According to RPBE, yttrium scandate (YScO$_3$) (R3, rhombohedral) has a volume per atom of 14.2 Å³/atom.
According to PBEsol, Cd2 S1 Se1 (P4/mmm, tetragonal) has a formation energy per atom of -0.49 eV/atom.
According to rev-vdW-DF2, Br6 Fe1 V1 (R3, rhombohedral) (remark: not the ground state) has a formation energy per atom of -0.90 eV/atom.
At the SevenNet-0 (machine-learned potential) level, HfZr3O8 (P1) shows a volume per atom of 12.1 Å³/atom.
According to PBEsol, the (10$\bar{1}$0) surface of Nb$_2$AlC MAX phase (P6$_3$/mmc, hexagonal) (13.4 Å thick film) has an average nearest-neighbor distance ⟨d$_{NN}$⟩ of 2.307 Å, a separation of the film's two opposite outermost atomic planes of 12.06 Å and a minimum interatomic distance of 2.104 Å.
At the PBEsol level, the (111) surface of diamond-cubic germanium (H-terminated 19.7 Å slab) shows a computed E$_g$^dir of 0.222 eV.
At the PBEsol level, the (010) surface of Ba2 Bi2 O2 Se3 (C2/m, monoclinic) (6.2 Å thick film) shows a work function Φ of 3.94 eV.
At the PBE level, a neutral O vacancy (site 1 of 2) in LaAlO3 (Imma) (40-atom cell) shows an average outward displacement of the defect's nearest neighbors of 0.008 Å and a maximum atomic displacement in the host lattice of 0.054 Å.